Computed values

hcp elemental ruthenium in P6<sub>3</sub>/mmc, substitutional rhenium / RPBE (remark: the same calculation in PBEsol missed its lab check) / algebraically smallest eigenvalue of P<sub>ij</sub>, the elastic dipole tensor (positive if the crystal expands) 1.8 eV / intermediate principal elastic dipole component (sign convention: positive = expansive) 1.8 eV / elastic dipole tensor, max. principal value (> 0 for expansion) 2.2 eV